DFT results

compound  space group  system  method  remark  result
AgEuSF  #129  -  r²SCAN  without LO-TO splitting  highest zone-center phonon frequency 298 cm-1
W$_{4}$C$_{3}$  #65  -  HSE  doubtful: it includes the strain energy of another functional's geometry  formation energy 0.09 eV/atom
CrPd4Au  Pmmm  -  v2-sregTM  -  density of states within about 0.4 eV of the Fermi level 0.995 states/eV per atom; spin polarisation near the Fermi level 35.01 %; largest spin moment on one atom 2.989 μB
GaZrSc$_{2}$  #123  -  SG4  doubtful  Drude plasma energy (along c) 2.888 eV
Au$_{2}$BaO$_{2}$  #141  -  GGA-PBEsol  -  volume 18.5 Å³/atom
In3Ga4P6As  R3m  -3% biaxial strain in the (0001) plane  GFN1-xTB (tight binding)  -  volume 22.9 Å³/atom
PdLiKCl$_{6}$  #149  -0.8% biaxial strain in the (11-20) plane  PET-OMat-S (machine-learned potential)  -  volume 27.6 Å³/atom
SnGe$_{2}$Pb$_{2}$  #8  -  optPBE-vdW  -  volume 34.0 Å³/atom
Mo$_{2}$P$_{3}$  #187  -  HISS  -  lowest optical phonon at the zone centre (negative if imaginary) 157.5 cm⁻¹
Sn$_{2}$Mg$_{2}$P$_{3}$As  #5  +2.25% biaxial strain in the (001) plane  PBEsol+D3(BJ)  -  energy relative to the unstrained cell 6.800 meV/atom; mean in-plane stress, positive in tension 1.940 GPa
1T-TaSe$_{2}$  #164  +1.6% uniaxial strain along [11-20], other dimensions held  HSE06+D3(BJ)  without LO-TO splitting  highest zone-center phonon frequency 285 cm-1
HfTiCoNi  Amm2  on the lattice of HfZrCoNi  GGA-PBEsol  without LO-TO splitting  highest zone-center phonon frequency 214 cm-1
Ga$_{2}$HgSe$_{2}$Te$_{2}$  #5  -  r²SCAN  doubtful  mean electron effective mass 0.19 m_e
ReMo2S5Te  Cm  -  optB86b-vdW  doubtful: it includes the strain energy of another functional's geometry  formation energy -0.72 eV/atom
InAg$_{2}$Ta  #99  on the lattice of ZrAg2In  MS1  -  density of states within about 0.2 eV of the Fermi level 0.473 states/eV per atom; mean Fermi velocity 5.498 10⁵ m/s
PtSnTaS$_{6}$  #8  -  BEEF-vdW  -  volume 23.4 Å³/atom
TlLa$_{2}$O$_{4}$F  #12  -  HSE  -  computed smallest direct gap 3.119 eV
GaPtCoTi  #119  at 8 GPa  HSE  -  density of states within about 0.2 eV of the Fermi level 0.084 states/eV per atom
CuNiMg$_{4}$  #97  -  PET-OMat-S (machine-learned potential)  -  formation energy -0.14 eV/atom
Y3Sc2InN6  C2/m  +2.4% uniaxial strain along [010]  r²SCAN  -  energy relative to the unstrained cell 6.108 meV/atom; uniaxial stress, positive in tension 5.896 GPa
Sc$_{4}$Se$_{3}$SCl$_{4}$  #42  +2% biaxial strain in the (001) plane  rVV10  -  energy relative to the unstrained cell 7.283 meV/atom; mean in-plane stress, positive in tension 2.301 GPa
B$_{2}$Al$_{2}$P$_{3}$As  #156  -  LDA  without LO-TO splitting  highest zone-center phonon frequency 705 cm-1
Zn$_{3}$HgS$_{3}$Se  #160  -  GGA-PBEsol  -  formation energy -0.62 eV/atom
β1-Ni$_{3}$Si  -  -  LDA  -  volume 10.1 Å³/atom
HfNbO4  I-4m2  -  AM05  -  lowest optical phonon at the zone centre (negative if imaginary) 125.0 cm⁻¹
Be$_{2}$Ca$_{3}$BaN$_{4}$  #38  -  LAK  -  volume 16.4 Å³/atom
Al$_{3}$Sc$_{3}$PNO$_{6}$  #8  -  GGA-PBEsol  -  volume 11.8 Å³/atom
ZnYSi  #109  on the lattice of LaZnSi  GGA-PBEsol  -  phonon-limited resistivity at 300 K 36.9 μΩ cm
Au$_{2}$ScLaO$_{6}$  #10  -  HSE  -  computed smallest direct gap 1.317 eV
Co$_{4}$AsP$_{3}$SeS$_{3}$  #146  -  HSE  -  density 5.844 g/cm³; mean distance to the nearest neighbour 2.219 Å; lattice constant a 7.777 Å; lattice constant c 9.418 Å; mean distance from P to its 4 nearest neighbours 2.249 Å; mean distance from As to its 4 nearest neighbours 2.291 Å
Ga$_{5}$FeHf  #123  -1.2% uniaxial strain along [100]  HSE  -  computed band gap 0.00 eV
InHg$_{2}$CuSe$_{4}$  #82  +1% biaxial strain in the (001) plane, other dimensions held  SevenNet-0 (machine-learned potential)  -  lowest optical phonon at the zone centre (negative if imaginary) 26.18 cm⁻¹